Crystal; Space group; Theory; Energy separation ΔE to the next valence band [eV]
monoclinic TlNb(PO4)2; #12; r2SCAN; 0.14
rhombohedral K3Ca3IO8; #166; r2SCAN; 0.00